Calculated properties

β-Si₃N₄, C_N–P_Si center, charge +1, spin 1/2, on the N site with 3 Si at a mean 1.73 Å, about Cs symmetry, nucleus: N with 3 Si at 1.73 Å, 2.88 Å from the atom with the most spin, mean of 2 alike; r2SCAN on HSE06 geometries; quadrupole coupling eQVzz/h of ¹⁴N: -2.18 MHz; net spin on the atom (in its Voronoi cell): 0.012 electrons